gaseous SeHCl, name: chlorohydridoselenium by binary-encounter-Bethe (BEB) theory on Hartree-Fock orbitals with an ωB97M-V threshold (remark: not checked against measurements) -> maximum total electron-impact ionization cross section 7.69 Å², electron energy E_max at peak ionization cross section 64 eV
CHCHCHCCHC* on Rh(111) by rev-vdW-DF2 (remark: this method missed its lab check) -> E_f (vs. CH4(g), H2(g)) 5.88 eV
the gas-phase reaction V(OtBu)4 → V(OH)(OtBu)3 + Me2C=CH2 by ωB97M(2)//PBE0-D3(BJ) (remark: not checked against measurements) -> reaction enthalpy at 298 K 86.2 kJ mol⁻¹
the gas-phase dissociative electron attachment e⁻ + CoCl(CO) → Co(CO) + Cl⁻ by PBE0-D3(BJ)//ωB97X-D3(BJ) (remark: not checked against measurements) -> Eth (thermochemical, 0 K) 1.22 eV
amorphous In-Ga-Zn oxide (In:Ga:Zn = 1:1:2), O atom (bonded to 1 In, 1 Ga and 2 Zn; to 1 In, 1 Ga and 1 Zn without the defect; 3.95 Å from the defect) at an O vacancy holding one H (charge +1; as H on metal; the missing O was bonded to 2 In and 2 Zn; nearest metals In at 1.9 Å, Zn at 2.5 Å, In at 2.6 Å, Zn at 3.0 Å and Zn at 3.4 Å) by HSE06 on r²SCAN geometries (remark: such values missed their lab check; a learned potential made the glass) -> ¹⁷O quadrupole coupling constant (C_Q) -2.93 MHz
(Al, Ta) co-doped rutile TiO2 with 1 Al and 1 Ta on Ti sites in 8 formula units, most stable ordering identified (Cm), optimized at zero stress by r²SCAN+rVV10 (remark: not checked against measurements) -> calculated E_gap 2.35 eV
Al(N(CH3)2)2Cp adsorbed on Al/Rh-terminated RhAl(110) by detailed balance with unit sticking on optB88-vdW//rev-vdW-DF2 (remark: the same calculation in rev-vdW-DF2 missed its lab check on binding energies; some starts fell apart, so it may be short-lived) -> log10 of the desorption rate constant in s⁻¹ at 200 °C -6.2, log10 of the desorption rate constant in s⁻¹ at 300 °C -1.3, log10 of the desorption rate constant in s⁻¹ at 400 °C 2.1
LaNi5P3 (Cmcm), r2SCAN-optimized geometry with lattice parameters a < c < b by r²SCAN + Boltzmann transport with a constant mean free path (remark: not checked against measurements) -> three-axis-averaged transverse orbital Δρ/ρ(0) at Bℓ = 100 T nm (ℓ the mean free path) 2.3 %, three-axis-averaged transverse orbital Δρ/ρ(0) at Bℓ = 1000 T nm (ℓ the mean free path) 44 %, relative resistivity change from orbital motion in a longitudinal magnetic field, averaged over three axes at Bℓ = 100 T nm 0.90 %, relative resistivity change from orbital motion in a longitudinal magnetic field, averaged over three axes at Bℓ = 1000 T nm 13 %
electron-induced dipolar dissociation of gaseous LuOCl into Cl⁻ and LuO⁺ by PBE0-D3(BJ)//ωB97X-D3(BJ) (remark: not checked against measurements) -> Eth (thermochemical, 0 K) 7.72 eV
rutile tin(IV) oxide, Ga replacing Sn, -1 charge state, 1 × 10²⁰ defects per cm³, excluding scattering by free carriers, isotropic average by HSE06 (partly with r²SCAN force constants) + T-matrix and Boltzmann transport (remark: the same calculation in r2SCAN missed its lab check on dopants that give free carriers; the defect's scattering is probably a little low) -> lattice thermal conductivity reduction at 300 K 8.1 %, defect-induced thermal resistivity at 300 K 1.8 m K/kW
a free-standing (110) film of 4 cation layers cut from rutile (P42/mnm) GeO2, 2×1 cell, with 4 H2O taken up on each face per 36 Å² cell by r²SCAN on r²SCAN+rVV10 geometries (remark: not checked against measurements; some molecules are loosely bound and turn easily; sensitive to the arrangement of H) -> absolute vacuum-level difference between the two surfaces 0.01 eV
gas-phase reaction SiF3(NiPr2) → SiHF3 + iPrN=CMe2 by transition-state theory on r²SCAN-D4//PBE0-D3(BJ) (remark: not checked against measurements) -> common logarithm of the unimolecular rate coefficient in the high-pressure limit (s⁻¹), 200 °C -15.7, common logarithm of the unimolecular rate coefficient in the high-pressure limit (s⁻¹), 300 °C -10.6, common logarithm of the unimolecular rate coefficient in the high-pressure limit (s⁻¹), 400 °C -7.1